1. 2H-WTe2 [P63/mmc], at 2 GPa: rev-vdW-DF2 (remark: doubtful: two programs disagree under rev-vdW-DF2) hole effective mass mh* harmonically averaged over directions 0.435 mₑ
2. CaCdPH [P63mc], +2% biaxial strain in the (0001) plane, other dimensions held: DFT-LDA hole effective mass mh* harmonically averaged over directions 0.632 mₑ
3. ZnMg5Se3Te3 [#156], (11-20)-plane biaxial strain: +1.5%: GGA-PBEsol hole effective mass mh* harmonically averaged over directions 0.387 mₑ, strain energy 2.558 meV/atom, average in-plane stress (tensile positive) 0.983 GPa
4. Ag3K2CsC6 [#12]: mBJ (remark: doubtful) hole effective mass mh* harmonically averaged over directions 2.063 mₑ
5. CdUO4 [#166], (0001)-plane biaxial strain: +1.5%: r2SCAN+SOC hole effective mass mh* harmonically averaged over directions 1.622 mₑ, strain energy 3.622 meV/atom, average in-plane stress (tensile positive) 2.997 GPa
6. Rh3CoP4S4 [#146]: rSCAN hole effective mass mh* harmonically averaged over directions 0.454 mₑ
7. MgCd2Se3 [P3m1]: r2SCAN meta-GGA hole effective mass mh* harmonically averaged over directions 0.338 mₑ
8. C3H3N7S3 [#2], at 1.5 GPa: PBEsol+D3 (remark: doubtful) hole effective mass mh* harmonically averaged over directions 4.934 mₑ
9. ordered Mg0.5Hg0.5S [#11]: rev-vdW-DF2 hole effective mass mh* harmonically averaged over directions 0.402 mₑ
10. rhombohedral perovskite AlBiO3: GGA-PBEsol hole effective mass mh* harmonically averaged over directions 1.572 mₑ
11. ScGe2BiTe5 [P3m1], -1% biaxial strain in the (0001) plane: r2SCAN+rVV10 hole effective mass mh* harmonically averaged over directions 0.212 mₑ, strain energy 1.754 meV/atom, average in-plane stress (tensile positive) -0.904 GPa
12. GaAlSSe2 [#78]: r2SCAN meta-GGA hole effective mass mh* harmonically averaged over directions 0.512 mₑ, relative energy E_rel (reference: Pmm2 ordering) 2.147 meV/atom